Calculated properties

amorphous InGaZnO4 (cooled at 3 K/ps), In atom (neighbours O at 2.05, 2.09, 2.13 and 2.26 Å; nearest metal Ga at 3.19 Å; 2.76 Å from the defect) at an O vacancy (charge +2; the missing O was bonded to 1 In and 2 Ga; nearest metals Ga at 2.4 Å, Zn at 2.7 Å, Ga at 2.7 Å, In at 2.8 Å and Zn at 2.8 Å); r2SCAN ΔSCF (remark: not checked against measurements; a learned potential made the glass; without the cell's charged background, about 0.2 eV higher per unit of positive charge); XPS chemical shift ΔE_b of the In 3d level relative to its mean in the defect-free film: 0.94 eV
Cu in #225, W-F pair (W on Cu's site and F on Cu's site), 108-site supercell, 4.59 Å apart, on lattice sites 4.37 Å apart, sharing no host neighbours; r2SCAN meta-GGA (remark: this method missed its lab check on indium's pairs in Cu and Ag); E_b (positive if bound): 0.072 eV
SnI⁻ formation by electron attachment to gas-phase SnClI with loss of a neutral chlorine atom; ωB97M-V//ωB97X-D3(BJ) (remark: not checked against measurements); thermochemical threshold E_th(0 K): 2.33 eV
interstitial H in amorphous In-Ga-Zn oxide (In:Ga:Zn = 3:2:1), 174-atom sample no. 3; DD-PBE0 + transition-state theory with r2SCAN prefactors (remark: a learned potential made the glass; the activation energy is too high, to judge by measurements); diffusion activation energy of the defect (charge state +1, 100–400 °C): 1.50 eV; common logarithm of the pre-exponential diffusion constant D₀ in cm² s⁻¹, charge state +1, 100 to 400 °C: 0.1
hydroxylated monoclinic HfO2(-111) surface (2.3 terminal OH/nm², 2.3 bridging OH/nm²), O atom (in C12H27HfO3; bonded to C and Hf) of the adsorbed product of the step O-H* + Hf(OtBu)4 → O-Hf(OtBu)3* + tBuOH, adsorbate coverage of 0.76 per nm²; PBEsol ΔSCF on r2SCAN+rVV10 geometries (remark: not checked against measurements; the product may have lower forms); core-level O 1s binding-energy shift (relative to O bonded to C and Hf in gaseous Hf(OtBu)4): -0.06 eV
0.5 ML O/Mo(110) in the (2×1) phase with O in threefold hollows, reaction TiCl4 → TiCl3* + Cl* (dissociative adsorption), periodic surface cell, 1.12 nm²; RPBE//r2SCAN+rVV10 (remark: r2SCAN+rVV10 missed its lab check on barriers; a higher saddle may lie on the way; the saddle covers only a later part of the step); E_a (relative to the path's starting point): 0.02 eV; apparent barrier referenced to separated reactants: 0.04 eV; E_a,rev: 0.18 eV
the gas-phase reaction Ti(OMe)4(NH2Me) → Ti(OMe)4 + MeNH2; ωB97M(2)//PBE0-D3(BJ) (remark: not checked against measurements); bond dissociation energy at 298 K (as an enthalpy): 59.2 kJ/mol
reaction SiN(C(CH3)(NCH3))(CH3)* → Me-amd* + Si* on Co/Si-terminated CoSi(100), Me-amd: N,N'-dimethylacetamidinate; RPBE//rev-vdW-DF2 (remark: no saddle, as the path falls straight to the products; the top lies below the separated reactants or products); peak energy of the proposed reaction pathway with respect to the adsorbed reactant: -0.07 eV